DFT results

* MgZn3Se2Te2 [P3m1], +2.4% biaxial strain in the (0001) plane, other dimensions held: AM05 hole effective mass mh* harmonically averaged over directions 0.327 m0, strain-induced change in total energy 10.49 meV per atom, mean biaxial stress (tension positive) 2.440 GPa
* ordered Mg0.25Zn0.75O [Amm2], -2% uniaxial deformation along [100]: PBEsol hole effective mass mh* harmonically averaged over directions 0.602 m0, strain-induced change in total energy 1.912 meV per atom, uniaxial stress σ (positive in tension) -2.434 GPa
* HfSeS [P3m1]: vdW-DF2 hole effective mass mh* harmonically averaged over directions 0.348 m0
* orthorhombic Ca2Si, ε = -3% along [010], all other strain components zero: PBEsol (remark: doubtful: the gap is so narrow that the bands may be inverted) hole effective mass mh* harmonically averaged over directions 0.456 m0
* alpha-NaAlO2: PBE+D3 (remark: doubtful) hole effective mass mh* harmonically averaged over directions 1.032 m0
* Pb3TeO6 [Cmcm], constrained to the Pb3SeO6 lattice: LAK (remark: doubtful) hole effective mass mh* harmonically averaged over directions 1.383 m0
* B6N5P [Cm]: PBE hole effective mass mh* harmonically averaged over directions 0.343 m0
* BaPbTiSnO6 [P42/mmc], ε = -2.4% along [001], all other strain components zero: PBE (remark: doubtful) hole effective mass mh* harmonically averaged over directions 1.724 m0
* ordered AlP0.25As0.75 [Pmm2], +0.75% equibiaxial strain in (001): RPBE hole effective mass mh* harmonically averaged over directions 0.256 m0, strain-induced change in total energy 0.870 meV per atom, mean biaxial stress (tension positive) 0.807 GPa
* Cd3Zn3STe5 [Cm], -1% biaxial strain in the (001) plane: LDA hole effective mass mh* harmonically averaged over directions 0.190 m0, strain-induced change in total energy 1.692 meV per atom, mean biaxial stress (tension positive) -0.958 GPa
* ordered In0.25Ga0.25Al0.5P [Pm]: PBEsol hole effective mass mh* harmonically averaged over directions 0.359 m0
* ordered Cd0.8Hg0.2S [Imm2], +2% equibiaxial strain in (001): PBEsol hole effective mass mh* harmonically averaged over directions 0.195 m0, strain-induced change in total energy 2.803 meV per atom, mean biaxial stress (tension positive) 0.896 GPa
* Ga2InP3 [P3m1], -2.25% equibiaxial strain in (0001): GLLB-SC hole effective mass mh* harmonically averaged over directions 0.268 m0
* ordered Hf0.25Zr0.75S2 [Amm2]: r2SCAN hole effective mass mh* harmonically averaged over directions 0.427 m0
* hexagonal BN, -0.8% uniaxial deformation along [1-100]: non-SCC DFTB+LJ (tight binding) (remark: doubtful) hole effective mass mh* harmonically averaged over directions 0.939 m0
* Li2H2OS [Pm]: PBE (remark: doubtful) hole effective mass mh* harmonically averaged over directions 0.814 m0